DFT results

According to PBEsol, ordered ZnTe0.5Se0.5 in Pmc21, orthorhombic has an atomic volume of 25.1 Å³/atom.